DFT results

Formula  Space group  Case  Theory  Remark  Result
Nb5Ge2B  I4/mcm  -  DFT-r2SCAN  -  current spin polarisation (positive for majority spin) 0.0 %; lowest plasma frequency ω_p along any direction 2.91 eV; ħω_p (largest principal component) 4.09 eV; resistivity × mean free path (ρλ) 18.0 10⁻¹⁶ Ω m²; ρ_0λ along the optimal transport axis 14.0 10⁻¹⁶ Ω m²; ρ_0λ along the worst transport axis 21.1 10⁻¹⁶ Ω m²
Ga3BO6  Pnma  -  DFT-r2SCAN  or more  m_h* along the heaviest direction 50 m₀
La3Ge2Cl3  C2/m  -  r2SCAN+rVV10  -  magnetization M 0.00 Bohr magnetons per atom
potassium bismuth oxide K3BiO4  P2/c  -  DFT-r2SCAN  -  calculated density 4.69 g/cm3; ΔE vs. competing phases -44 meV per atom; energy of cohesion 3.46 eV per atom
ZrV2O6F2  P-3m1  -  DFT-r2SCAN  -  enthalpy of formation -2.99 eV per atom
intermetallic Zr5PdBi3  P63/mcm  -  DFT-r2SCAN  -  calculated density 9.84 g/cm3; ΔE vs. competing phases -32 meV per atom; energy of cohesion 4.93 eV per atom; density of states at the Fermi energy 0.62 per eV per atom
Cs4HgTeF4  P3m1  -  rev-vdW-DF2  -  calculated density 5.19 g/cm3
Hg3AsS4Cl  P63mc  temperature: 300, bands: hse06, carriers: electrons, doping: 19  AMSET (r2SCAN's bands fitted to HSE06's, with spin-orbit coupling)  -  n-type carrier mobility at 300 K computed with AMSET 44 cm²/(V s); AMSET-calculated n-type mobility at 300 K along the axis with the second-highest mobility 55 cm²/(V s); relative contribution of polar optical phonons to electron scattering in the pure crystal at 300 K 98 %; 1/τ_POP (electrons, pure crystal, 300 K) 115.3 per ps; AMSET-calculated mobility at 300 K for an electron concentration of 10¹⁹ cm⁻³ 100 cm²/(V s); AMSET n-type conductivity at 300 K for n = 10¹⁹ cm⁻³ 160 S/cm